Crystal  Symmetry  System  Theory  Remark  Result
CoSn2 (cobalt distannide)  I4/mcm  (101) surface plane, 8.2 Å film  vdW-DF-C09  -  work function 4.2 eV
Fr2CuF6  Fm-3m  Zn_Cu, 1 in 4  r²SCAN  doubtful  net spin moment of the cell 1 μB